Within B3LYP-D4/C-PCM, the second intermediate in the aqueous cleavage of the Si-O bond of Si(OSiH3)(OH)F-OSiH3 (a cluster model of SiO2) by acid hydrolysis with H3O⁺ (3 further explicit waters, etchant at 1 mol/L, associative path; at this point: adduct) is found to have a Si-O distance (bond to the leaving group) of 1.951 Å.

Within HSE06+rVV10 on r²SCAN+rVV10 geometries, one Li atom on a substrate-free GaSe single layer with an isolated Se vacancy in the uppermost Se plane (remark: the same calculation in r2SCAN+rVV10 missed its lab check) is found to have an energy relative to the free atom (at the transition state for passing through) of -0.99 eV and an energy relative to an adatom on the pristine sheet (at the transition state for passing through) of -0.07 eV.

anatase TiO2 co-doped with 1 La on Ti and 1 Cl on O sites per 8 formula units (lowest-energy configuration found, relaxed to zero stress, space group Cm) was studied in DD-PBE0 on r²SCAN+rVV10 geometries (remark: not checked against measurements; the anatase cell is partly reconstructed; its symmetry isn't settled), where its calculated band gap equals 4.01 eV.

An O vacancy (charge +1; the missing O was bonded to 2 In and 1 Ga; nearest metals Ga at 1.9 Å, In at 2.1 Å, In at 2.7 Å, Ga at 3.5 Å and Ga at 3.5 Å) in amorphous In-Ga oxide (In:Ga = 1:2) was studied in HSE06 on r²SCAN geometries (remark: not checked against measurements; a learned potential made the glass; this form is never the stable one in HSE06), where its standard deviation of the whole ESR pattern from In, Ga and H hyperfine splittings equals 166.3 mT, its standard deviation of the whole ESR pattern from In, Ga and H hyperfine splittings (without the nucleus that adds most) equals 49.3 mT and its participation ratio of the spin (as a share of a cell of about 180 atoms) equals 0.039.

the reaction Mo(OH)Cl3* → MoOCl3* + H* on Mo(110) was studied in RPBE//rev-vdW-DF2, where its activation barrier from the adsorbed reactant equals 1.05 eV.

Within r²SCAN-D4//PBE0-D3(BJ), the gas-phase reaction Zn(tBu)2 → ZnH(tBu) + Me2C=CH2 (remark: not checked against measurements) is found to have an activation enthalpy at 298 K (one step) of 169.9 kJ/mol.

A Zn-on-Al substitution in luzonite Ga0.75Al0.25As (P-43m, No. 215) (ordered alloy) was studied in HSE, where its distance from the Zn atom to its nearest neighbour, As (charge -1) equals 2.44 Å and its displacement of the Zn atom from the lattice site (charge -1) equals 0.00 Å.

the gas-phase ion-pair formation e⁻ + Sn(vinyl)2 → Sn(vinyl)⁺ + C2H3⁻ + e⁻ was studied in ωB97M-V//ωB97X-D3(BJ) (remark: not checked against measurements), where its thermochemical threshold energy at 0 K equals 8.79 eV.

Within r²SCAN+rVV10//rev-vdW-DF2, surface decomposition of Si2H6* to SiH3SiH2* + H* on the Si termination of Mo3Si(110) (remark: the same calculation in rev-vdW-DF2 missed its lab check; an adsorbate has partly split; the barrier may be too low, as DFT didn't follow the whole path) is found to have an activation barrier from the adsorbed reactant of 0.40 eV.

Within ωB97M-V//ωB97X-D3(BJ), gaseous Ti(NEt2) (name: (diethylamido)titanium) (remark: a ground state's spin is unsure) is found to have a ground-state spin multiplicity of 4.

gallium-I (r²SCAN geometry, a < c < b setting) was studied in LAK + Boltzmann transport with a constant mean free path (remark: not checked against measurements), where its transverse orbital magnetoresistance Δρ/ρ (averaged over three axes, with field times mean free path at 100 T nm) equals 4.2 %, its transverse orbital magnetoresistance Δρ/ρ (averaged over three axes, with field times mean free path at 1000 T nm) equals 72 %, its longitudinal orbital magnetoresistance Δρ/ρ (averaged over three axes, with field times mean free path at 100 T nm) equals 1.6 % and its longitudinal orbital magnetoresistance Δρ/ρ (averaged over three axes, with field times mean free path at 1000 T nm) equals 28 %.

Within harmonic transition-state theory on rev-vdW-DF2, the reaction AlHF2* → AlHF* + F* on Al/Rh-terminated RhAl(110) (remark: this method missed its lab check on barriers; a bond is so stretched that an adsorbate may be little more than its pieces) is found to have a log10 of the backward rate constant in s⁻¹ (300 °C, per site at unit coverages) of 10.0.